Simulation summary

| formula | case | theory | remark | result |
|---|---|---|---|---|
| amorphous phase of In-Ga-Zn-O with 1:3:2 cation stoichiometry | Zn atom (bonded to 5 O at 2.02 to 2.22 Å), defect-free, quenched sample 7 | r2SCAN | such values missed their lab check; a learned potential made the glass | quadrupole coupling C_Q of ⁶⁷Zn 9.3 MHz; field-gradient asymmetry η 0.75 |
| amorphous In-Ga-Zn oxide (In:Ga:Zn = 4:2:3) | Zn atom (bonded to 4 O at 1.93 to 2.00 Å), defect-free, quenched sample 2 | HSE06 on r2SCAN geometries | such values missed their lab check; a learned potential made the glass | quadrupole coupling C_Q of ⁶⁷Zn 16.5 MHz |
| amorphous phase of In-Ga-Zn-O with 1:1:4 cation stoichiometry | Zn atom (bonded to 3 O; to 4 O without the defect; 1.77 Å from the defect) at an O vacancy (charge 0; the missing O was bonded to 1 In, 1 Ga and 1 Zn; nearest metals In at 1.1 Å, Zn at 1.8 Å, Ga at 2.9 Å, Zn at 3.1 Å and Zn at 3.3 Å) | HSE06 on r2SCAN geometries | such values missed their lab check; a learned potential made the glass | quadrupole coupling C_Q of ⁶⁷Zn 22.0 MHz |
| reduced-density amorphous InGaZnO₄ (ρ = 5.53 g cm⁻³) | Zn atom (bonded to 5 O; 3.61 Å from the defect) at an O vacancy holding one H (charge +1; as H on metal; the missing O was bonded to 2 In, 1 Ga and 1 Zn; nearest metals Ga at 1.8 Å, In at 2.2 Å, In at 2.6 Å, Zn at 3.6 Å and Zn at 3.7 Å) | LAK on r2SCAN geometries | such values missed their lab check; a learned potential made the glass; includes a lasting rearrangement of the glass | quadrupole coupling C_Q of ⁶⁷Zn -18.4 MHz |
| amorphous In-Ga-Zn oxide (In:Ga:Zn = 1:3:6) | Zn atom (bonded to 4 O at 1.92 to 2.03 Å), defect-free, quenched sample 2 | r2SCAN with semicore states | such values missed their lab check; a learned potential made the glass | quadrupole coupling C_Q of ⁶⁷Zn -17.2 MHz |
| a-InZnO (In:Zn = 1:3) | Zn atom (bonded to 4 O; 3.26 Å from the defect) at an O vacancy (charge 0; the missing O was bonded to 4 Zn; nearest metals Zn at 1.5 Å, Zn at 1.9 Å, Zn at 2.2 Å, Zn at 2.3 Å and Zn at 3.3 Å) | r2SCAN | such values missed their lab check; a learned potential made the glass; includes a lasting rearrangement of the glass | quadrupole coupling C_Q of ⁶⁷Zn 13.1 MHz; field-gradient asymmetry η 0.34 |
| amorphous In-Ga-Zn oxide (In:Ga:Zn = 2:1:2) | Zn atom (bonded to 4 O; 2.43 Å from the defect) at interstitial H (charge -1; as a hydroxyl; nearest metals Zn at 2.4 Å, Zn at 2.4 Å, Zn at 2.6 Å, In at 2.9 Å and In at 3.0 Å) | HSE06 on r2SCAN geometries | such values missed their lab check; a learned potential made the glass; it may ionize in a larger cell; metals trap two of the electrons, and in HSE06 such forms are almost never as stable as charge +1; includes a lasting rearrangement of the glass | quadrupole coupling C_Q of ⁶⁷Zn -25.0 MHz |
| amorphous phase of In-Ga-Zn-O with 5:1:6 cation stoichiometry | Zn atom (bonded to 4 O at 1.95 to 2.06 Å), defect-free, quenched sample 3 | r2SCAN | such values missed their lab check; a learned potential made the glass | quadrupole coupling C_Q of ⁶⁷Zn -18.9 MHz; field-gradient asymmetry η 0.85 |
| amorphous Ga-Zn oxide (Ga:Zn = 1:1) | Zn atom (bonded to 4 O at 1.89 to 2.01 Å), defect-free, quenched sample 2 | LAK on r2SCAN geometries | such values missed their lab check; a learned potential made the glass | quadrupole coupling C_Q of ⁶⁷Zn 17.4 MHz |
| amorphous phase of In-Ga-Zn-O with 2:1:3 cation stoichiometry | Zn atom (bonded to 4 O; 3.08 Å from the defect) at interstitial H (charge -1; as H on metal; nearest metals In at 1.7 Å, Ga at 2.6 Å, Zn at 2.7 Å, Ga at 2.8 Å and Zn at 3.1 Å) | LAK on r2SCAN geometries | such values missed their lab check; a learned potential made the glass; usually not the lowest form at this charge; includes a lasting rearrangement of the glass | quadrupole coupling C_Q of ⁶⁷Zn 29.6 MHz |
| a-GaZnO (Ga:Zn = 1:5) | Zn atom (bonded to 3 O and 1 H; to 4 O without the defect; 1.66 Å from the defect) at an O vacancy holding one H (charge +1; as H on metal; the missing O was bonded to 4 Zn; nearest metals Zn at 1.7 Å, Zn at 2.1 Å, Zn at 2.7 Å, Zn at 2.7 Å and Ga at 3.2 Å) | r2SCAN | such values missed their lab check; a learned potential made the glass | quadrupole coupling C_Q of ⁶⁷Zn 17.4 MHz; field-gradient asymmetry η 0.66 |
| amorphous Ga-Zn oxide (Ga:Zn = 1:2) | Zn atom (bonded to 3 O and 1 H; to 4 O without the defect; 1.75 Å from the defect) at an O vacancy holding one H (charge +1; as H on metal; the missing O was bonded to 4 Zn; nearest metals Zn at 1.8 Å, Zn at 2.0 Å, Zn at 2.5 Å, Zn at 3.0 Å and Ga at 3.0 Å) | LAK on r2SCAN geometries | such values missed their lab check; a learned potential made the glass | quadrupole coupling C_Q of ⁶⁷Zn 5.6 MHz |
| amorphous phase of In-Ga-Zn-O with 2:1:1 cation stoichiometry | Zn atom (bonded to 4 O at 1.89 to 2.07 Å) (the higher in coupling of 2 such), defect-free, quenched sample 7 | LAK on r2SCAN geometries | such values missed their lab check; a learned potential made the glass | quadrupole coupling C_Q of ⁶⁷Zn 27.6 MHz |
| amorphous phase of In-Ga-Zn-O with 5:1:3 cation stoichiometry | Zn atom (bonded to 5 O; 3.86 Å from the defect) at an O vacancy holding two H (charge 0; as two H on metals; the missing O was bonded to 3 In and 1 Ga; nearest metals Ga at 1.9 Å, In at 2.3 Å, In at 2.3 Å, In at 2.4 Å and In at 3.5 Å) | r2SCAN | such values missed their lab check; a learned potential made the glass | quadrupole coupling C_Q of ⁶⁷Zn -6.9 MHz; field-gradient asymmetry η 0.84 |
| amorphous phase of In-Ga-Zn-O with 1:1:2 cation stoichiometry | Zn atom (bonded to 4 O; 3.34 Å from the defect) at an O vacancy (charge +2; the missing O was bonded to 2 In and 2 Zn; nearest metals Zn at 2.1 Å, In at 2.1 Å, In at 2.5 Å, Zn at 2.7 Å and Zn at 3.3 Å) | r2SCAN | such values missed their lab check; a learned potential made the glass | quadrupole coupling C_Q of ⁶⁷Zn -25.9 MHz; field-gradient asymmetry η 0.44 |